| crystal | symmetry | functional | result |
|---|---|---|---|
| ScB12C2 | Imma | r²SCAN | average Bader volume of Sc 9.9 Å3; average Bader volume of B 6.3 Å3; average Bader volume of C 11.7 Å3 |
| Ba2CaBiO6 | R-3 | r²SCAN | average Bader volume of Ba 24.0 Å3; average Bader volume of Ca 11.0 Å3; average Bader volume of Bi 12.0 Å3; average Bader volume of O 15.1 Å3 |
| La4SiBi2 | I-42d | r2SCAN+rVV10 | average Bader volume of La 25.9 Å3; average Bader volume of Si 36.3 Å3; average Bader volume of Bi 43.1 Å3 |
| LaNiZn | C2/m | r²SCAN | average Bader volume of La 23.4 Å3; average Bader volume of Ni 17.1 Å3; average Bader volume of Zn 20.6 Å3 |
| CaFeF6 | P-1 | r2SCAN+U | average Bader volume of Ca 12.2 Å3; average Bader volume of Fe 6.2 Å3; average Bader volume of F 15.3 Å3 |
| Sr2Zn3O5 | Immm | r²SCAN | average Bader volume of Sr 15.8 Å3; average Bader volume of Zn 10.4 Å3; average Bader volume of O 13.2 Å3 |
| Zr5Mn | Cmmm | r²SCAN | average Bader volume of Zr 20.8 Å3; average Bader volume of Mn 22.1 Å3 |
| Sr2Cu4SnAs3 | P-4m2 | r²SCAN | average Bader volume of Sr 18.2 Å3; average Bader volume of Cu 15.3 Å3; average Bader volume of Sn 23.7 Å3; average Bader volume of As 24.2 Å3 |
| V6PtSb | Pm-3 | r²SCAN | average Bader volume of V 11.6 Å3; average Bader volume of Pt 22.9 Å3; average Bader volume of Sb 22.6 Å3 |
| La2RuIn | Amm2 | r²SCAN | average Bader volume of La 25.9 Å3; average Bader volume of Ru 27.3 Å3; average Bader volume of In 32.3 Å3 |
| Ca6RhAu5 | Immm | r²SCAN | average Bader volume of Ca 13.6 Å3; average Bader volume of Rh 30.8 Å3; average Bader volume of Au 32.3 Å3 |
| LaAu11Al | C2/m | r²SCAN | average Bader volume of La 21.1 Å3; average Bader volume of Au 19.9 Å3; average Bader volume of Al 6.5 Å3 |
| CaAl2O4 | P21 | r²SCAN | average Bader volume of Ca 12.7 Å3; average Bader volume of Al 3.5 Å3; average Bader volume of O 17.4 Å3 |
| Sc5Hf3 | Pmm2 | r²SCAN | average Bader volume of Sc 19.2 Å3; average Bader volume of Hf 29.8 Å3 |
| Ti3Ta2NbC6 | C2/m | r²SCAN | average Bader volume of Ti 7.9 Å3; average Bader volume of Ta 10.6 Å3; average Bader volume of Nb 10.6 Å3; average Bader volume of C 12.1 Å3 |
| YMgSi | Pnma | r²SCAN | average Bader volume of Y 17.7 Å3; average Bader volume of Mg 7.2 Å3; average Bader volume of Si 39.8 Å3 |
| AgGaS2 | Pna21 | r²SCAN | average Bader volume of Ag 21.8 Å3; average Bader volume of Ga 12.5 Å3; average Bader volume of S 26.0 Å3 |
| Cd2Ga3CrO8 | R-3m | r2SCAN+U | average Bader volume of Cd 16.2 Å3; average Bader volume of Ga 7.3 Å3; average Bader volume of Cr 8.1 Å3; average Bader volume of O 12.2 Å3 |
| Ti9InAl2 | P4/mmm | r²SCAN | average Bader volume of Ti 14.8 Å3; average Bader volume of In 27.0 Å3; average Bader volume of Al 22.5 Å3 |
| SrGeSeO6 | P312 | r²SCAN | average Bader volume of Sr 17.5 Å3; average Bader volume of Ge 6.1 Å3; average Bader volume of Se 6.3 Å3; average Bader volume of O 13.9 Å3 |
| CsRbAu4P2 | I-4m2 | r2SCAN+rVV10 | average Bader volume of Cs 41.0 Å3; average Bader volume of Rb 32.3 Å3; average Bader volume of Au 32.6 Å3; average Bader volume of P 23.0 Å3 |
| SnBi | C2/m | r2SCAN+rVV10 | average Bader volume of Sn 28.4 Å3; average Bader volume of Bi 32.4 Å3 |
| LaRhSi2 | Pnma | r²SCAN | average Bader volume of La 21.0 Å3; average Bader volume of Rh 20.1 Å3; average Bader volume of Si 17.7 Å3 |
| CaNiCuGe2 | I-4m2 | r²SCAN | average Bader volume of Ca 13.4 Å3; average Bader volume of Ni 15.1 Å3; average Bader volume of Cu 14.7 Å3; average Bader volume of Ge 20.4 Å3 |